Calculated properties

We ran r2SCAN on r2SCAN+rVV10 geometries on a surface Ru atom (bonded to 9 Ru, and to N of the adsorbate; 1.2 Å below the adsorbate-free surface's top heavy atom) beside intact adsorbed 1,2,4-triazole on (0001) face of ruthenium with 25% of its hcp hollows filled by oxygen in a 2×2 superstructure (surface coverage 0.99 nm⁻²) and found that its Bader atomic charge q(Ru) in the electronic ground state is 0.15 e and its final-state Bader charge of Ru, including the core-hole charge is -0.15 e.

We ran r2SCAN on r2SCAN+rVV10 geometries on a surface Ru atom (bonded to H, 6 Al and 4 Ru, and to C of the adsorbate; 0.1 Å above the adsorbate-free surface's top heavy atom) beside reacted AlMe2(OiPr) (split into C4H10AlO (on Al and Ru) and CH3 (on Ru)) on bare RuAl(110) (coverage 1.00 per nm²) (remark: other products may be lower) and found that its Bader atomic charge q(Ru) in the electronic ground state is -1.62 e and its final-state Bader charge of Ru, including the core-hole charge is -1.48 e.